{"formula": "Fe3PtPd4", "sg": "P4/mmm", "xc": "MACE-MPA-0 (machine-learned potential)", "C44 [GPa]": 101.8, "VRH Poisson's ratio": 0.320, "isotropic aggregate V_P [km s⁻¹]": 4.980, "polycrystalline shear wave velocity [km s⁻¹]": 2.564, "elastic Debye temperature θ_D [K]": 350.7}